CsCoMn2O6 (C2/m, #12) by r²SCAN+U => formation energy -1.81 eV per atom